formula  space group  system  functional  remark  result
neutral Be atom interacting with a neutral Rh atom in vacuum  -  lowest electronic state found  scalar-relativistic r2SCAN  -  energy gap between the two lowest electronic configurations found at 0.125 Å 0.47 eV; energy gap between the two lowest electronic configurations found at 0.15 Å 0.51 eV; energy gap between the two lowest electronic configurations found at 0.2 Å 0.60 eV; energy gap between the two lowest electronic configurations found at 1.2 Å 0.26 eV; energy gap between the two lowest electronic configurations found at 1.3 Å 0.39 eV; energy gap between the two lowest electronic configurations found at 1.4 Å 0.66 eV
inward diffusion of C at the Al-terminated RuAl(100) surface  -  1.4 C atoms/nm², from its most stable site on the surface to that up to 2.15 Å deep  r2SCAN+rVV10 + harmonic transition-state theory on rescaled rev-vdW-DF2 geometries and vibrations  not checked against measurements  log10 of the rate coefficient in 1/s at 200 °C -6.3; log10 of the rate coefficient in 1/s at 300 °C -2.9; log10 of the rate coefficient in 1/s at 400 °C -0.6
gas-phase dissociative electron attachment e⁻ + CuH(vtms) → CuH⁻ + SiMe3(vinyl)  -  vtms: vinyltrimethylsilane  B2GP-PLYP-D3(BJ)//ωB97X-D3(BJ)  not checked against measurements  reaction threshold energy from thermochemistry at 0 K 1.01 eV
α-quartz SiO2  P3_221, #154  Cu_Si, charge 0, spin 3/2, about C2 symmetry, nucleus: Cu with 4 O at 1.78 to 1.79 Å, part of the defect and with the most spin  r2SCAN on HSE06 geometries  -  atomic spin population (Voronoi partitioning) 1.151 electrons
dissociation of adsorbed SiF into adsorbed F and adsorbed Si on the Si-terminated Mo3Si(110) surface  -  -  r2SCAN+rVV10//rev-vdW-DF2  not checked against measurements  energy of reaction with all species adsorbed separately -0.03 eV
gaseous Mg(NEtMe)2  -  -  PBE0-D3(BJ)  -  molecular dipole moment 0.04 D; orbital energy of the HOMO -5.18 eV; calculated E_gap (HOMO-LUMO) 4.69 eV; ZPE correction to the electronic energy 571.7 kJ/mol; molar entropy under standard conditions of pressure, 298 K 471 J/(mol K); harmonic wavenumber of the most intense infrared absorption 2931 cm^-1
the aqueous cleavage of the Si-N bond of Si(NH2)2F-NHSiH3 (a cluster model of silicon nitride) by HF  -  4 further explicit waters, etchant at 1 mol/L, associative path  LC-ωPBE-D3(BJ)/SMD//B3LYP-D4  this method missed its lab check; probably overstates the barrier, as another protonated group would leave first; ωB97M-V's Si-N barriers are far below those from measured etch rates  overall free-energy barrier ΔG‡ (25 °C, largest climb from the reactants or any earlier minimum) 57.0 kJ/mol; log10 of the per-bond transition state theory rate in s⁻¹ at 25 °C in 1 M etchant 2.8
Ru(0001), with a quarter layer of O in hcp hollows (2×2)  -  Cl atom (bonded to 3 Ru of the surface) of the adsorbed product of the step TiCl4 → TiCl3* + Cl*, coverage 0.99 per nm²  r2SCAN ΔSCF on r2SCAN+rVV10 geometries  not checked against measurements; the product may have lower forms  Cl 2p3/2 core-electron binding energy shift (ΔCEBE) relative to Cl bound to Ti in an isolated TiCl4 molecule once the adsorbate-free substrate's work function is added -2.23 eV; initial-state term of ΔEB(Cl 2p3/2) relative to Cl attached to Ti in TiCl4 gas, after adding the work function Φ of the adsorbate-free surface 0.67 eV; final-state contribution to the Cl 2p3/2 core-level shift relative to Cl bonded to Ti in gas-phase TiCl4, with the work function of the adsorbate-free surface added -2.90 eV
HF2⁻-induced splitting of the Si–N bond of the water-solvated silicon nitride cluster Si(NH2)3-NHSi(NH2)3  -  3 further explicit waters, etchant at 1 mol/L, associative path  ωB97M-V/C-PCM//B3LYP-D4  this method missed its lab check  ΔG(TS4) vs. separated reactants (Si–N cleavage, 25 °C) 29.8 kJ/mol; G_rel of the product complex (25 °C, reference: infinitely separated reactants) -38.9 kJ/mol
amorphous Ta36Al54N10  -  melt-quenched  PBEsol  a learned potential made the glass  gravimetric density 8.53 g/cm^3
amorphous In-Ga-Zn oxide (In:Ga:Zn = 3:1:1)  -  In atom (bonded to 6 O; 2.89 Å from the defect) at interstitial H (charge +1; as a hydroxyl; nearest metals In at 2.4 Å, In at 2.8 Å, Zn at 2.8 Å, In at 2.8 Å and In at 2.9 Å)  r2SCAN  not checked against measurements; a learned potential made the glass; without the cell's charged background, about 0.2 eV higher per unit of positive charge; with the core hole its sign may differ  initial-state ΔBE(In 1s) vs. the In mean in the defect-free film 0.10 eV; In 1s BE shift (initial state only, same atom, defective minus pristine) 0.18 eV
isolated slab with 6 metal-atom layers built from bulk antipolar Pbca Hf0.5Zr0.5O2 in the (001) orientation  -  indexed on a 10.0 × 5.2 × 5.1 Å cell, Hf and Zr in alternate planes, in-plane lattice relaxed, with areas as cut, bare  r2SCAN+rVV10  not checked against measurements; the k-mesh can miss a band edge  energy from the valence band maximum to the vacuum level (average of both surfaces) 7.06 eV; EA (average of both surfaces) 3.09 eV; calculated VBM–CBM gap (counting any surface states) 3.97 eV
amorphous Ga-Zn-O with Ga:Zn = 1:1  -  O atom (bonded to 3 Ga; 2.60 Å from the defect) at an O vacancy holding one H (charge +1; as H on metal; the missing O was bonded to 3 Ga; nearest metals Ga at 1.7 Å, Ga at 2.0 Å, Ga at 2.7 Å, Zn at 3.2 Å and Zn at 3.2 Å)  r2SCAN  not checked against measurements; a learned potential made the glass; without the cell's charged background, about 0.2 eV higher per unit of positive charge; with the core hole its sign may differ  initial-state ΔBE(O 1s) vs. the O mean in the defect-free film -0.24 eV; O 1s BE shift (initial state only, same atom, defective minus pristine) 0.03 eV
clean GaN(000-1) surface with gallium adatoms in a (2×2) arrangement  -  reaction H2(g) → H* + H* (dissociative adsorption; H goes to the N rest atom and H to the Ga adatom) at an adatom and the nearest rest atom (bare Ga and bare N), 1.05 nm² cell  transition-state theory on rev-vdW-DF2//r2SCAN+rVV10  r2SCAN+rVV10 missed its lab check on barriers  log10 of the rate in s⁻¹ per unoccupied site for gas-phase reactant at 1 Torr crossing the barrier at 700 °C 2.5; log10 of the rate in s⁻¹ per unoccupied site for gas-phase reactant at 1 Torr crossing the barrier at 900 °C 2.7; log10 of the rate in s⁻¹ per unoccupied site for gas-phase reactant at 1 Torr crossing the barrier at 1100 °C 2.9
one-OH-one-H-per-dimer Si(100)-(2×1) with all OH on the same side of the row, after 1.7 nm⁻² of the OH is displaced by Cl  -  removal of one surface atom as SiCl(g), 1.18 nm² cell  HSE06//r2SCAN+rVV10  not checked against measurements; an upper bound  lowest-energy removal cost among the sites examined, any ligands taken off the surface 6.09 eV
gaseous 1,3-butadiene  -  C atom (bonded to H and 2 C; one of 2 alike), isolated molecule  r2SCAN on r2SCAN+rVV10 geometries  -  Bader effective charge of carbon in the ground state -0.07 e; Bader charge of C with the core hole (hole charge included) -1.22 e